{"compound": "orthorhombic TmZn3", "space_group": "Pnma, orthorhombic", "method": "DFT (r2SCAN)", "average volume per atom [Å³/atom]": 17}